Within DFT-HSE06, barium incorporated on the lanthanum sublattice in La2GaAlO6 (space group R-3) (substitution level 1/6) (remark: doubtful) is found to have a net spin magnetisation per cell of 1 Bohr magnetons and a maximum local spin moment of 0.196 Bohr magnetons. Within DFT-PBEsol, a neutral missing zirconium atom in ZnZrO3 (space group R3c) (40-site supercell, all Δμ = 0 relative to the elemental phases) is found to have a formation energy E_f of 15.8 eV.